According to DFT-r2SCAN, Sc₂MoO₆ (No. 121) has a compression modulus of 158 GPa.
At the DFT-PBEsol level, Sc2Pd3Ag (P4mm) (+1% biaxial strain in the (001) plane) shows a V/N of 16.9 Å³/atom.
At the DFT-PBEsol level, W₂MoSiC₄ (No. 156) shows a density of states within about 0.4 eV of the Fermi energy of 0.506 states/eV per atom.
According to optPBE-vdW, La3NbO7 (Pnma) (+2.4% biaxial strain in the (100) plane) has a hole effective mass (harmonic mean over directions) of 2.874 m₀.